Calculated properties

methyl-terminated amorphous SiO2 with residual OH (2.8 Si-CH3 and 1.4 OH per nm²), a model of SiOCH, reaction O-H* + SnCl4 → O-SnCl3* + HCl, 10 Pa gas pressure, 1.45 nm² cell
functional: transition-state theory on HSE06-D3(BJ)//r2SCAN+rVV10
remark: r2SCAN+rVV10 missed its lab check on sticking probabilities; one patch of a glass that a learned potential made; the slab may have a lower form
Arrhenius Ea of the reaction from the adsorbed state at 250 °C: 0.70 eV
log10 of the rate constant from the adsorbed state in s⁻¹ at 250 °C: 5.8
common logarithm of the rate coefficient for the reverse process (per second) at 250 °C: 8.9
log10 of the reactive sticking probability at 250 °C: -5.7